Calculated properties

Formula	System	Theory	Remark	Result
SiHCl3* dissociation to SiCl3* + H* on the (111) face of Si-terminated NiSi2 carrying 5.2 CH2CHCH2 per nm²	lateral cell area: 1.15 nm²	optB88-vdW//rev-vdW-DF2	the same calculation in rev-vdW-DF2 missed its lab check on clean surfaces' barriers; the surface itself rearranges; the layer has a lower arrangement that the search missed; the search may have missed a lower arrangement of the layer; no saddle was found on the path	activation energy along the proposed path, from the adsorbed reactant 0.92 eV
surface-hydroxylated m-HfO2(-111) (2.3 OH_t and 2.3 OH_br per nm²)	V atom (in Cl2OV; bonded to O and 2 Cl, and to 2 O of the surface) of the adsorbed product of the step O-H* + VOCl3 → O-VOCl2* + HCl, adsorbate coverage of 0.76 per nm²	HSE06 ΔSCF on r²SCAN+rVV10 geometries	not checked against measurements; the product may have lower forms; less sure, as electrons probably drifted into a level that the hole pulls down; less sure for a transition metal in a compound	V 2p3/2 core-level shift relative to V bonded to O and 3 Cl in gas-phase VOCl3 -1.89 eV